Crystal, Symmetry, Method, Remark, ΔE_f [eV atom⁻¹], experimental value
InScPI, "P-6m2, No. 187", rev-vdW-DF2, -, -0.75, -
LN-type ZnSnO₃, -, GGA-PBE, doubtful: it includes the strain energy of another functional's geometry, -1.38, -
Au₄CuIn₂Sn, "Pmm2, No. 25", GGA-PBEsol, -, -0.10, -
CTi₃O₈, "P3m1, No. 156", RPBE, doubtful: it includes the strain energy of another functional's geometry, -2.32, -
AuGaBr4, Cmmm, DFT-LDA, doubtful: it includes the strain energy of another functional's geometry, -0.66, -
ordered Ta₀.₂Nb₀.₈N, "C2/m, No. 12", r²SCAN, -, -1.17, -
Hg₆TeS₂Se₃, "C2, No. 5", GGA-PBEsol, -, -0.17, -
Cd2HgSTe2, P3m1, RPBE, -, -0.33, -
ScLaBiFeO₆, "R3, No. 146", r2SCAN+rVV10, doubtful: it includes the strain energy of another functional's geometry, -2.73, -
Li₆SbBi, "R-3m, No. 166", PET-OMAD-S+D3(BJ) (machine-learned potential), -, -0.68, -
SrSnPCl, "R3m, No. 160", revTPSS, doubtful: it includes the strain energy of another functional's geometry, -1.23, -
MoO2, Fm-3m, GGA-PBEsol, -, -1.78, "MoO2 (monoclinic, P21/c): formation enthalpy = -586 kJ/mol, or -2.02 eV/atom (298 K)"
Ga₂O₂Se, "I4/mmm, No. 139", DFT-LDA, -, -1.11, -
GaBSb₂, "P-6m2, No. 187", r2SCAN+rVV10, -, 0.84, -
Pt₅IrGe₂Si, "Pm, No. 6", MACE-MPA-0 (machine-learned potential), -, -0.39, -
ordered Ti₂In₀.₅Al₀.₅N, "P-6m2, No. 187", MACE-MPA-0 (machine-learned potential), -, -1.15, -
ordered AlSb₀.₂₅As₀.₇₅, "Amm2, No. 38", DFT-LDA, -, -0.36, -
In2GaN2As, P3m1, DFT-LDA, -, -0.17, -
NbSiAs, "P4/nmm, No. 129", PET-OMat-S (machine-learned potential), -, -0.59, -
Au2In3Sb, R3m, PET-OMAD-S (machine-learned potential), -, -0.17, -
Ta2Nb4AsP5, Imm2, GGA-PBEsol, -, -1.01, -
HfWCN, "P4/mmm, No. 123", GGA-PBE, -, -0.65, -
Y₂S₂Se, "P-3m1, No. 164", PET-OMat-S+D3(BJ) (machine-learned potential), -, -1.66, -
ordered Na₀.₅Li₀.₅S, "P6₃/mmc, No. 194", PBEsol+D3(BJ), doubtful: it includes the strain energy of another functional's geometry, -0.98, -